Computed values

cubic diamond (carbon), substitutional Mn, charge -1 by HSE06 hybrid DFT (remark: from a small supercell, whose images affect the defect strongly) → shortest Mn–C distance around Mn (×4) 1.74 Å, longitudinal force constant Φ_L(Mn–C) for the 4 C atoms nearest to Mn 29.3 eV/Å²